{"formula": "stishovite (silica)", "sg": "P42/mnm, No. 136", "xc": "PBEsol", "remark": "doubtful", "energy relative to the Cc structure [meV/atom]": 60.59}